First-principles data

| formula | space group | case | theory | result |
|---|---|---|---|---|
| VNi | P4/mmm, no. 123 | - | PBEsol | average DOS within approximately ±0.4 eV of the Fermi level 0.945 states/eV per atom; isotropic shear modulus μ (Hill approximation) 91.57 GPa; VRH-averaged elastic modulus E 242.1 GPa; elastic stiffness c11 416.7 GPa; elastic stiffness c12 95.51 GPa; elastic stiffness c13 160.8 GPa |
| Co₂PdSe₄ | P1, no. 1 | ordered Cm structure | SOGGA | average DOS within approximately ±0.4 eV of the Fermi level 0.750 states/eV per atom |